{"formula": "Pt2CuZn (100)", "sg": "#139", "case": "7.9-Å-thick slab", "xc": "HSE06", "density of states within about 0.2 eV of the Fermi level [states/eV per atom]": 0.358}